Calculations on the GaAs/Ga0.75Al0.25As heterojunction on a (110) GaAs substrate with HSE06 + SOC yield an Ec(Al0.25Ga0.75As) - Ec(GaAs) of 0.177 eV, an Ev(GaAs) - Ev(Al0.25Ga0.75As) of 0.143 eV, a calculated bandgap of GaAs of 1.304 eV and a calculated bandgap of Ga0.75Al0.25As of 1.624 eV. Experiment gives the interface of GaAs with Al0.25Ga0.75As a conduction band offset of 0.2 eV (in size, approximate composition) and a valence band offset of 0.1 eV (in size, approximate composition).

With r²SCAN+rVV10, we obtain for rhombohedral Bi3Se4(0001) on top of cubic CdS(111)A (remark: this method failed a lab check: work of separation) a work of separation of 0.61 J/m².

With r²SCAN+rVV10 with HSE06 band edges, we obtain for the β-ZrMo2O8(001)/trigonal Si3N4(10-10) interface an Ev(ZrMo2O8) - Ev(Si3N4) of -2.79 eV and an Ec(ZrMo2O8) - Ec(Si3N4) of -4.61 eV.

With r²SCAN with HSE06 band edges, we obtain for the ErSi/AlGaN2(0001) metal-semiconductor junction (remark: this method failed its lab check; 4f levels left out) a Schottky barrier height for electrons of 0.86 eV and a Schottky barrier height for holes of 3.33 eV.

Calculations on the trigonal Ge2Sb2Te5(0001)/orthorhombic GeS(100) interface with r²SCAN+rVV10 with HSE06 band edges yield an Ev(Ge2Sb2Te5) - Ev(GeS) of 0.36 eV and an Ec(Ge2Sb2Te5) - Ec(GeS) of -1.00 eV.

With r²SCAN+rVV10, we obtain for Pm-3m YMg(100) on Fm-3m MnS(100) a shortest interfacial contact distance of 2.66 angstrom and an interface dipole (ID) of -0.48 eV.

Calculations on the tetragonal CuGaSe2(110)/cubic Si(110) interface with HSE06 yield an Ev(CuGaSe2) - Ev(Si) of -0.38 eV.

Calculations on I-42d AgAlS2(110) on Pnnm In4Se3(100) with r²SCAN+rVV10 with HSE06 band edges yield an Ev(AgAlS2) - Ev(In4Se3) of -1.39 eV and an Ec(AgAlS2) - Ec(In4Se3) of 1.18 eV.

With r²SCAN with hybrid band edges, we obtain for amorphous Si0.9Y0.1O1.95 deposited on GaN (remark: a learned potential made the glass; this method failed a lab check: barrier for electrons) a ΔEc (barrier for electrons) of 3.755 eV.

Calculations on the cubic SrS(100)/zircon-type TaBO4(110) interface with r²SCAN+rVV10 with HSE06 band edges yield an Ev(SrS) - Ev(TaBO4) of 3.99 eV and an Ec(SrS) - Ec(TaBO4) of 2.11 eV.

With r²SCAN+rVV10, we obtain for P42/mnm MgF2(100) on Cmcm La3TaO7(001) a work of separation of 0.80 J/m², a shortest interfacial contact distance of 2.01 angstrom and an interface dipole (ID) of 2.09 eV.

With r²SCAN with HSE06 band edges, we obtain for crystalline TaAlC2 on amorphous Al2O3 with 4.5 O/nm² between them (remark: a learned potential made the glass; doubtful) a Schottky barrier height for holes of 4.513 eV.